Simulation summary

When the band of the La-O stretch of OH bonded to La (one mode per cell) at the reacting site before the step La-O-H* + HfCl4 → La-O-HfCl3* + HCl (earlier: LaCp3 binds at O-H and loses Cp as CpH, then H2O replaces the grafted group's Cp with OH, releasing CpH (twice)) on OH-terminated α-cristobalite SiO₂(101) with 4.9 single Si-OH groups per nm² (cell covering 1.6 square nanometres) is calculated with r²SCAN+rVV10 (remark: not checked against measurements; other bonds also changed, which the equation doesn't show; less sure, as it couples to atoms that were held), the infrared intensity (per cell, field normal to the surface) is 120 km/mol.